First-principles data

Mo₂ReS₄Se₂ (space group Cm, monoclinic), under an applied pressure of 2 GPa | r²SCAN+D3(BJ) | N(E) within ~0.2 eV of EF: 0.545 states/eV per atom
MoTa₄Zr (space group Amm2, orthorhombic), under biaxial strain of +3% in the (010) plane, other dimensions fixed | WC | N(E) within ~0.2 eV of EF: 1.361 states/eV per atom
HfPdSb (space group P-62m, hexagonal) | r2SCAN | N(E) within ~0.2 eV of EF: 0.741 states/eV per atom
B₂Ni₃ (space group Immm, orthorhombic) | HSE06 | N(E) within ~0.2 eV of EF: 0.210 states/eV per atom